rhombohedral Al4BAs4Sb in R3m, rhombohedral (same cell size and shape as Ga4BAs4Sb) was studied in r2SCAN, where its average nearest-neighbor distance equals 2.367 Å and its mean Al-site bond distance (CN = 4) equals 2.470 Å. Within r2SCAN, orthorhombic InGeBi in Pnma, orthorhombic (same cell size and shape as InSnBi) is found to have an average nearest-neighbor distance of 2.941 Å and a mean Ge-site bond distance (CN = 10) of 3.370 Å. Within PBEsol, monoclinic Eu3Sn2Se2Te3 in C2/m, monoclinic (same cell size and shape as Cd3Sn2Se2Te3) is found to have an average nearest-neighbor distance of 2.916 Å and a mean Eu-site bond distance (CN = 6) of 2.980 Å. Within PBEsol, tetragonal U-Ni-In compound U2Ni2In in P4/mbm, tetragonal ((001) plane strained biaxially by +2.4%, remaining dimensions unchanged) is found to have an average nearest-neighbor distance of 2.795 Å, a min. U–1NN distance of 2.744 Å and a maximum first-shell bond length around uranium of 2.810 Å. Within PBEsol, orthorhombic Pt-Al compound Pt5Al7 in Amm2, orthorhombic (same cell size and shape as Ag5Al7) is found to have an average nearest-neighbor distance of 2.550 Å and a mean Pt-site bond distance (CN = 12) of 2.865 Å. tetragonal Ti-Fe-Pt-Ni compound TiFePtNi in P4mm, tetragonal (same cell size and shape as MnFePtNi) was studied in r2SCAN, where its average nearest-neighbor distance equals 2.541 Å and its mean Ti-site bond distance (CN = 14) equals 2.788 Å. trigonal Hf2PtS4Te2 in P3m1, trigonal (same cell size and shape as Hf2ZrS4Te2) was studied in r2SCAN+D3(BJ), where its average nearest-neighbor distance equals 2.575 Å and its mean Pt-site bond distance (CN = 3) equals 2.474 Å. rhombohedral Sc2AsTe in R-3m, rhombohedral (+3% strain along [11-20], no Poisson relaxation) was studied in r2SCAN, where its average nearest-neighbor distance equals 2.779 Å, its min. Sc–1NN distance equals 2.708 Å and its maximum first-shell bond length around scandium equals 3.037 Å. tetragonal Y-Cu-Bi compound Y2Cu4Bi5 in I4/mmm, tetragonal (same cell size and shape as Y2Cu4Sb5) was studied in r2SCAN, where its average nearest-neighbor distance equals 2.806 Å and its average distance from the Bi site to its first coordination shell equals 2.915 Å. Within r2SCAN, MgZn4S4Te in I-4m2 (on the lattice of MgCd4S4Te) is found to have an average nearest-neighbor distance of 2.559 Å and a mean Zn-site bond distance (CN = 4) of 2.584 Å. Within r2SCAN+rVV10, orthorhombic BaPbAsCl in Pmm2, orthorhombic (same cell size and shape as BaPbPCl) is found to have an average nearest-neighbor distance of 2.963 Å and a mean As-site bond distance (CN = 2) of 2.801 Å. orthorhombic La5P4Sb in Immm, orthorhombic (same cell size and shape as La5As4Sb) was studied in r2SCAN, where its average nearest-neighbor distance equals 3.078 Å and its mean P-site bond distance (CN = 6) equals 3.115 Å. trigonal Pt-Ni-Cu-Al compound PtNiCu2Al6 in P3m1, trigonal ((0001) plane strained biaxially by +1%, remaining dimensions unchanged) was studied in r2SCAN, where its average nearest-neighbor distance equals 2.442 Å, its min. Pt–1NN distance equals 2.502 Å and its maximum first-shell bond length around platinum equals 2.867 Å. cubic lithium zirconium iridium silicide (LiZrIrSi) in F-43m, cubic (same cell size and shape as LiTiIrSi) was studied in HSE06, where its average nearest-neighbor distance equals 2.568 Å and its mean Zr-site bond distance (CN = 8) equals 2.568 Å. Within PBEsol, Ir2Co5 in R-3m (+2.25% biaxial strain in the (0001) plane, other dimensions held) is found to have an average nearest-neighbor distance of 2.494 Å, a min. Co–1NN distance of 2.437 Å and a maximum first-shell bond length around cobalt of 2.645 Å. rhombohedral In2Ga2BAs5 in R3m, rhombohedral ((0001) plane strained biaxially by -4.5%, remaining dimensions unchanged) was studied in r2SCAN, where its average nearest-neighbor distance equals 2.326 Å, its min. As–1NN distance equals 2.033 Å and its maximum first-shell bond length around arsenic equals 2.582 Å. Within PBEsol, tetragonal barium calcium technetium oxide (Ba2CaTcO6) in I4/m, tetragonal (remark: doubtful: the cell's symmetry or starting geometry may have kept it from a lower structure) is found to have an average nearest-neighbor distance of 2.139 Å. orthorhombic iron nickel platinum germanide (Fe2NiPtGe8) in Immm, orthorhombic (same cell size and shape as Fe2CoNiGe8) was studied in PBEsol, where its average nearest-neighbor distance equals 2.258 Å and its mean Pt-site bond distance (CN = 6) equals 2.408 Å. Within HSE06, monoclinic lithium lanthanum tantalum oxide (LiLa2TaO6) in P2_1/c, monoclinic (sheared by +1.2% between the [100] and [010] axes) is found to have an average nearest-neighbor distance of 2.081 Å, a min. Ta–1NN distance of 1.976 Å and a maximum first-shell bond length around tantalum of 1.993 Å. tetragonal Hf-Rh-Cu-Zn compound HfRhCuZn in I-4m2, tetragonal (same cell size and shape as HfRhPtZn) was studied in r2SCAN, where its average nearest-neighbor distance equals 2.748 Å and its mean Cu-site bond distance (CN = 12) equals 2.809 Å. Within HSE06, monoclinic Ca5S4Se in C2/m, monoclinic (sheared by +0.75% between the [001] and [010] axes) is found to have an average nearest-neighbor distance of 2.843 Å, a min. Se–1NN distance of 2.917 Å and a maximum first-shell bond length around selenium of 2.934 Å. monoclinic Ba-Hg compound BaHg2 in C2/c, monoclinic (same cell size and shape as BaZn2) was studied in PBEsol, where its average nearest-neighbor distance equals 2.888 Å and its mean Hg-site bond distance (CN = 4) equals 2.773 Å. Within HSE06, rhombohedral Rb-K-Au-Bi compound Rb2KAu3Bi2 in R-3m, rhombohedral (sheared by +1.5% between the [0001] and [11-20] axes) is found to have an average nearest-neighbor distance of 3.136 Å, a min. Rb–1NN distance of 3.591 Å and a maximum first-shell bond length around rubidium of 4.289 Å. scheelite ScVO4 ((001) plane strained biaxially by +1%, remaining dimensions unchanged) was studied in HSE06, where its average nearest-neighbor distance equals 1.805 Å, its min. V–1NN distance equals 1.721 Å and its maximum first-shell bond length around vanadium equals 1.721 Å.